First-principles data

## CHf$_{3}$N$_{4}$V$_{2}$ in R$\bar{3}$m, no. 166
PET-OMat-S (machine-learned potential) results
lowest optical phonon at the zone centre (negative if imaginary): 76.17 cm⁻¹